crystal  symmetry  theory  result
MgZr3Ir4  R-3m  r2SCAN  abs(m_spin) on Ir (SOC) 0.31 Bohr magnetons; total spin magnetization with SOC 1.24 μB per formula unit
orthorhombic ordered Zr0.75Ti0.25Te  Pmn21  r2SCAN  abs(m_spin) on Ti (SOC) 1.04 Bohr magnetons
rhombohedral La2HfFe9  R-3m  r2SCAN  abs(m_spin) on La (SOC) 0.37 Bohr magnetons; abs(m_spin) on Hf (SOC) 0.60 Bohr magnetons; abs(m_spin) on Fe (SOC) 2.65 Bohr magnetons; total spin magnetization with SOC 20.12 μB per formula unit
Rb3Y3NpS8  R-3m  r2SCAN+rVV10  abs(m_spin) on Np (SOC) 2.78 Bohr magnetons